First-principles data

BiY₄SbS₄ (space group P4/mmm, no. 123) was studied in MACE-MPA-0 (machine-learned potential) (remark: without LO-TO splitting), where its maximum zone-center phonon frequency (no LO-TO splitting) equals 311 1/cm.
Within PET-OMat-S+D3(BJ) (machine-learned potential), Zn₆PbS₇ (space group R3m, no. 160) (remark: without LO-TO splitting) is found to have a maximum zone-center phonon frequency (no LO-TO splitting) of 346 1/cm.
Zn₄S₂SeTe (space group P3m1, no. 156) was studied in DFT (PBEsol) (remark: without LO-TO splitting), where its maximum zone-center phonon frequency (no LO-TO splitting) equals 325 1/cm.
Within PET-MAD-S 1.6+D3(BJ) (machine-learned potential), C2Cl6Br5SeTa (space group Cmc21) (remark: without LO-TO splitting) is found to have a maximum zone-center phonon frequency (no LO-TO splitting) of 764 1/cm.
Within r2SCAN meta-GGA, Pt₇Rh₂ (space group Fmmm, no. 69) (remark: without LO-TO splitting) is found to have a maximum zone-center phonon frequency (no LO-TO splitting) of 189 1/cm.
Within MACE-MPA-0 (machine-learned potential), GaIn₅As₃Sb₃ (space group P3m1, no. 156) (remark: without LO-TO splitting) is found to have a maximum zone-center phonon frequency (no LO-TO splitting) of 218 1/cm.
thortveitite-type manganese pyrovanadate was studied in HSE06 hybrid DFT (remark: without LO-TO splitting), where its maximum zone-center phonon frequency (no LO-TO splitting) equals 940 1/cm.
Cd4AgAl3 (space group P4/mmm) was studied in PET-MAD-S 1.6 (machine-learned potential) (remark: without LO-TO splitting), where its maximum zone-center phonon frequency (no LO-TO splitting) equals 222 1/cm.
Within MACE-MPA-0 (machine-learned potential), Al₇Co₂Fe₂ (space group C2/m, no. 12) (remark: without LO-TO splitting) is found to have a maximum zone-center phonon frequency (no LO-TO splitting) of 438 1/cm.
uranium trisilicide (USi₃) (space group Pm3̄m, no. 221) ((001)-plane biaxial strain: +1.5%, cell clamped out of plane) was studied in HSE06 hybrid DFT (remark: without LO-TO splitting), where its maximum zone-center phonon frequency (no LO-TO splitting) equals 305 1/cm.
VNi (space group Pm-3m) was studied in PET-OMat-S (machine-learned potential) (remark: without LO-TO splitting), where its maximum zone-center phonon frequency (no LO-TO splitting) equals 179 1/cm.
Within DFT (PBEsol), RTP (TiRbPO₅) (remark: without LO-TO splitting) is found to have a maximum zone-center phonon frequency (no LO-TO splitting) of 1090 1/cm.
Pb₂Co₂Ba (space group I4/mmm, no. 139) was studied in PET-OMat-S (machine-learned potential) (remark: without LO-TO splitting), where its maximum zone-center phonon frequency (no LO-TO splitting) equals 195 1/cm.
BaCs₂Te₂ (space group Ibam, no. 72) was studied in PET-OMAD-S+D3(BJ) (machine-learned potential) (remark: without LO-TO splitting), where its maximum zone-center phonon frequency (no LO-TO splitting) equals 141 1/cm.
Within PET-OMat-S (machine-learned potential), In₂Cu₂NiPdZr₂ (space group P4̄m2, no. 115) (remark: without LO-TO splitting) is found to have a maximum zone-center phonon frequency (no LO-TO splitting) of 205 1/cm.
Within PBEsol+D3(BJ), Al2SeSCl2 (space group Pm) (remark: without LO-TO splitting) is found to have a maximum zone-center phonon frequency (no LO-TO splitting) of 571 1/cm.
Within DFT (PBEsol), MoHgBa₂O₆ (space group Fm3̄m, no. 225) (remark: without LO-TO splitting) is found to have a maximum zone-center phonon frequency (no LO-TO splitting) of 800 1/cm.
Within rVV10, PbH3BrClF (space group Pnma) (remark: without LO-TO splitting) is found to have a maximum zone-center phonon frequency (no LO-TO splitting) of 1823 1/cm.
Within MACE-MPA-0 (machine-learned potential), Co₅RuWNb (space group Pmm2, no. 25) (remark: without LO-TO splitting) is found to have a maximum zone-center phonon frequency (no LO-TO splitting) of 240 1/cm.
Within DFT (PBEsol), americium dioxide (AmO₂) (space group Fm3̄m, no. 225) (biaxial ε_∥ = +2.25%, (001) plane) (remark: without LO-TO splitting) is found to have a maximum zone-center phonon frequency (no LO-TO splitting) of 451 1/cm.
Within PET-OMat-S (machine-learned potential), In₄Sb₃Se (space group Pmm2, no. 25) (remark: without LO-TO splitting) is found to have a maximum zone-center phonon frequency (no LO-TO splitting) of 140 1/cm.
Within PET-OMat-S (machine-learned potential), matlockite-type BaFBr (remark: without LO-TO splitting) is found to have a maximum zone-center phonon frequency (no LO-TO splitting) of 251 1/cm.
MgHgZnS3 (space group P3m1) was studied in DFT (PBEsol) (remark: without LO-TO splitting), where its maximum zone-center phonon frequency (no LO-TO splitting) equals 361 1/cm.
Within rVV10, PtWSe₂Te₂ (space group P3̄m1, no. 164) (remark: without LO-TO splitting) is found to have a maximum zone-center phonon frequency (no LO-TO splitting) of 214 1/cm.